Computed values

When Ta6NbW (Cmmm) is calculated with r2SCAN, the absorption of a small sphere in water (400 to 700 nm) is 16 μm²/μm³ and the absorption of a small sphere in water (700 to 1350 nm) is 5.0 μm²/μm³.
When UHf3N4 (#166) is calculated with r2SCAN, the energy of formation is -1.84 eV/atom.
We ran HSE06 on CeHO (#129) and found that its computed least direct gap is 2.18 eV.
When Li3IBr2 (#9) is calculated with HSE06, the computed band gap is 5.55 eV.
When Cs4CuSb2Cl12 (C2/m) is calculated with r²SCAN+rVV10 shifted to the HSE06 gap, the computed onset above band gap is 0.06 eV, the onset of direct absorption at 10 per μm is 1.53 eV, the direct absorption at 589 nm is 16 per μm and the efficiency of an ideal solar cell 0.5 μm thick by direct absorption is 29.9 %.
When HfZnPN (#166) is calculated with r2SCAN, the shear modulus is 62.3 GPa, the Young's modulus is 162 GPa, the Poisson ratio is 0.30, the density is 8.07 g/cm³, the hydrostatic bulk modulus is 133 GPa and the universal anisotropy index is 0.71.
When Gd2GeWO8 (#82) is calculated with r2SCAN, the computed band gap is 3.47 eV.
When InAlF4 (#15) is calculated with r2SCAN, the elastic constant (C46) is -8.5 GPa.
When C4H2OS4 (#14) is calculated with r²SCAN+rVV10 shifted to the HSE06 gap, the onset of direct absorption at 1 per μm is 3.40 eV, the computed onset above band gap is 0.06 eV, the onset of direct absorption at 10 per μm is 3.53 eV, the direct absorption at 589 nm is 0.00 per μm and the efficiency of an ideal solar cell 0.5 μm thick by direct absorption is 1.7 %.
We ran r2SCAN on Sr2OsO6 (#14) and found that its distance to the next valence band is 0.00 eV.
We ran r2SCAN on Ir4Pt (#87) and found that its states at the Fermi level is 0.99 per eV per atom.
We ran r2SCAN on LaCu8Zn4 (#139) and found that its permittivity at 633 nm (ε1) is -15 and its permittivity at 633 nm (ε2) is 13.
When RbLi7Si2O8 (#12) is calculated with r2SCAN, the electron density of states mass is 0.57 m_e, the effective density of conduction states at 300 K is 1.1e+19 per cm³, the distance to the next conduction band is 1.12 eV, the hole mass is 8.8 m_e, the hole density of states mass is 10 m_e and the effective density of valence states at 300 K is 8.2e+20 per cm³.
We ran r2SCAN on ThMn12-type YFe12 and found that its elastic constant (C11) is 236 GPa, its elastic constant (C12) is 80.9 GPa, its elastic constant (C13) is 98.3 GPa, its elastic constant (C33) is 234 GPa, its elastic constant (C44) is 69.7 GPa and its elastic constant (C66) is 57.6 GPa.
We ran r²SCAN+rVV10 on Y2NBrCl2 (#12) and found that its electron mass (along b) is 0.94 m_e, its electron mass (at 8° from a) is 2.5 m_e and its electron mass (at 8° from the normal to the ab plane) is 16 m_e.
We ran HSE06 on Co3Mn3Ti2O16 (#8) and found that its computed least direct gap is 2.70 eV.